Calculated properties

the reaction Rh(EtCp)(chd)* → Rh(chd)* + (EtCp)* on Rh(111) precovered with 1.3 (EtCp) per nm² (1.57 nm² cell, chd: 1,3-cyclohexadiene) was studied in harmonic transition-state theory on optB88-vdW//rev-vdW-DF2 (remark: the same calculation in rev-vdW-DF2 missed its lab check on clean surfaces' barriers; the path may rise further; only an estimate, as no saddle converged; may be too fast, as any rise to the separated fragments isn't counted), where its log10(k<sub>f</sub>/s⁻¹) at 200 °C equals 6.7, its log10(k<sub>f</sub>/s⁻¹) at 300 °C equals 7.6 and its log10(k<sub>f</sub>/s⁻¹) at 400 °C equals 8.3.